{"compound": "monoclinic HfO2", "space_group": "P21/c", "system": "H(i)–W(Hf) complex, overall spin moment 0 μB when the defect charge is +3, 1 μB when it is +2", "method": "DD-r2SCAN", "remark": "the pair isn't bound at some charges; such values missed their lab check", "emission FWHM at 0 K for electron capture in charge state +3 [eV]": 0.57}